Computed values

Task: estimate the r²SCAN+rVV10 result for triclinic Tl2GeOS2 in P-1.
Answer: mean electron mass 0.56 electron masses

Task: estimate the r²SCAN+rVV10 result for orthorhombic RuOBr2 in Immm.
Answer: mean electron mass 0.54 electron masses

Q: What does DFT (r2SCAN) give for LiPr2(CN2)2F3 in C2/c?
A: The mean electron mass is 1.30 electron masses.

Q: What does r²SCAN+rVV10 give for monoclinic BiNpBr6 in C2/m?
A: The mean electron mass is 0.83 electron masses.

Task: estimate the DFT (r2SCAN) result for tetragonal Ba2IrH5 in I4mm.
Answer: mean electron mass 1.00 electron masses

Task: estimate the r²SCAN+U result for SrCr10O15 in Cmce.
Answer: mean electron mass 9.00 electron masses

Q: What does r²SCAN+rVV10 give for trigonal ordered Mg0.5Hg0.5Se in P3m1?
A: The mean electron mass is 0.10 electron masses.

Q: What does DFT (r2SCAN) give for monoclinic TlAg2RhF8 in P2/m?
A: The mean electron mass is 0.95 electron masses.

Task: estimate the r²SCAN+rVV10 result for trigonal KRhRuCl6 in P312.
Answer: mean electron mass 7.00 electron masses

Q: What does r²SCAN+rVV10 give for Cs2Au2TiTe4 in C222?
A: The mean electron mass is 0.74 electron masses.

Task: estimate the r²SCAN+rVV10 result for orthorhombic C8H9BrO2 in Pnma.
Answer: mean electron mass 4.30 electron masses

Q: What does r²SCAN+rVV10 give for triclinic C12H20 in P-1?
A: The mean electron mass is 0.86 electron masses.

Task: estimate the r²SCAN+rVV10 result for K3Na2TlBr6 in C2/m.
Answer: mean electron mass 0.88 electron masses

Task: estimate the r²SCAN+U result for tetragonal BaLuCuFeO5 in P4mm.
Answer: mean electron mass 1.00 electron masses

Q: What does r²SCAN+rVV10 give for monoclinic K3Sr2NpS6 in C2/m?
A: The mean electron mass is 5.60 electron masses.

Q: What does r²SCAN+rVV10 give for monoclinic PbGeI4 in C2/m?
A: The mean electron mass is 0.39 electron masses.